DFT results

Calculations on Fe5Co [P-3m1] with r2SCAN yield an enthalpy of formation of -0.1 eV atom⁻¹. With HSE06, we obtain for RaS4Sr3 [Cmmm] an enthalpy of formation of -2.3 eV atom⁻¹. With HSE06, we obtain for YHfCu4 [P4/mmm] an enthalpy of formation of -0.1 eV atom⁻¹. Calculations on Al8CoMn3Ni4 [I4/mmm] with r2SCAN (remark: doubtful) yield an enthalpy of formation of -0.5 eV atom⁻¹. Calculations on Cd2Hg2SeTe3 [Pm] with r2SCAN yield an enthalpy of formation of -0.4 eV atom⁻¹. With PET-OMat-S (machine-learned potential), we obtain for As8Ca4CuMn5Ni2 [Fmm2] an enthalpy of formation of -0.5 eV atom⁻¹. Calculations on Ir3V [P63/mmc] with HSE06 (remark: doubtful: it includes the strain energy of another functional's geometry) yield an enthalpy of formation of -0.6 eV atom⁻¹. Calculations on TaRu2 [Fd-3m] with OFR2 (remark: doubtful: it includes the strain energy of another functional's geometry) yield an enthalpy of formation of 0.0 eV atom⁻¹. Calculations on CsRb2TaS2Se2 [Fmm2] with AM05 yield an enthalpy of formation of -1.1 eV atom⁻¹. With rVV10, we obtain for Mo2NbS10W2 [Cm] an enthalpy of formation of -1.0 eV atom⁻¹. Calculations on CoFe10Pd [C2/m] with r2SCAN yield an enthalpy of formation of -0.1 eV atom⁻¹. With PET-MAD-S 1.6 (machine-learned potential), we obtain for CdSe5Sn4 [I4/m] an enthalpy of formation of -0.5 eV atom⁻¹. With vdW-DF2, we obtain for Mo2Rh2Pt5 [C2/m] (remark: doubtful: it includes the strain energy of another functional's geometry) an enthalpy of formation of -0.1 eV atom⁻¹. With optPBE-vdW, we obtain for Ba2Zn [I4/mcm] (remark: doubtful: it includes the strain energy of another functional's geometry) an enthalpy of formation of -0.1 eV atom⁻¹. With MACE-MPA-0 (machine-learned potential), we obtain for Mo8Ti [C2/m] an enthalpy of formation of -0.1 eV atom⁻¹. With rev-vdW-DF2, we obtain for GaIn3Se3Te [Pm] an enthalpy of formation of -0.4 eV atom⁻¹. Calculations on BiFe2O6Sc [R3] with r²SCAN+rVV10 (remark: doubtful: it includes the strain energy of another functional's geometry) yield an enthalpy of formation of -2.1 eV atom⁻¹. Calculations on K4Pt2SeTe3 [Cm] with MS2 (remark: doubtful: it includes the strain energy of another functional's geometry) yield an enthalpy of formation of -0.8 eV atom⁻¹. With r2SCAN, we obtain for AgCa2MgSr2 [P-1] an enthalpy of formation of -0.1 eV atom⁻¹. Calculations on Cd2CsKSb2 [P-3m1] with PBEsol yield an enthalpy of formation of -0.4 eV atom⁻¹. Calculations on La4O [Pm-3m] with HSE06 yield an enthalpy of formation of -1.1 eV atom⁻¹. Calculations on Ti4GaC2S [P-6m2] with HSE06 (remark: doubtful: it includes the strain energy of another functional's geometry) yield an enthalpy of formation of -1.2 eV atom⁻¹. With MACE-MPA-0 (machine-learned potential), we obtain for Zr4Ti2Ni9 [Cm] an enthalpy of formation of -0.3 eV atom⁻¹. With mBEEF, we obtain for VGeO4 [I41md] (remark: doubtful: it includes the strain energy of another functional's geometry) an enthalpy of formation of -2.2 eV atom⁻¹.